DFT results

Calculations on ordered InP<sub>0.5</sub>Sb<sub>0.5</sub> (P3m1, No. 156) (pressure: 3 GPa) with PET-MAD-S 1.6 (machine-learned potential) (remark: without LO-TO splitting) yield a highest optical phonon frequency at Γ of 313 cm^-1.
With DFT-PBEsol, we obtain for Be3ZnO4 (I-42m) (+1% biaxial strain in the (001) plane) an out-of-plane strain normal to (001) of -1.165 %.